Formula & Space group & Theory & Result \\
\hline
Zr6RuCl15 & Im-3m & r²SCAN+rVV10 & electrons per atom (filled shells, Zr 4d) 2.6; electrons per atom (filled shells, Ru 4d) 7.2; band centre from the Fermi level (filled shells, Ru 4d) -2.72 eV; electrons per atom (filled shells, Cl 3p) 5.4; band centre from the Fermi level (filled shells, Cl 3p) -4.47 eV \\
SrMnPoO6 & P312 & DFT (r2SCAN) & electrons per atom (filled shells, Mn 3d) 4.8; band centre from the valence band top (filled shells, Mn 3d) -2.76 eV; electrons per atom (filled shells, Po 6p) 1.3; band centre from the valence band top (filled shells, Po 6p) -4.62 eV; electrons per atom (filled shells, O 2p) 5.0; band centre from the valence band top (filled shells, O 2p) -2.12 eV \\